ωB97M(2)//PBE0-D3(BJ) gives the gas-phase reaction Co(hfac)2 + H2O → Co(OH)(hfac) + Hhfac (hfac: hexafluoroacetylacetonato) (remark: not checked against measurements) an enthalpy change of the reaction at 298 K of 139.4 kJ/mol.